Simulation summary

- hydroxylated (101) face of α-cristobalite SiO2 with 4.9 OH nm⁻² present as single silanols, band of the bend of OH bonded to Hf (2 modes per cell) at the reacting site before the step Hf-O-H* + Hf(NMe2)4 → Hf-O-Hf(NMe2)3* + HNMe2 (earlier: HfCl4 binds at O-H and loses Cl as HCl, then H2O replaces the grafted group's Cl with OH, releasing HCl (three times)), 1.6 nm² cell: r²SCAN+rVV10 (remark: such values missed their lab check in r2SCAN+rVV10; less sure, as it couples to atoms that were held) intensity-weighted centroid of the harmonic frequencies 645 cm-1, harmonic wavenumber with deuterium substituted for hydrogen 480 cm-1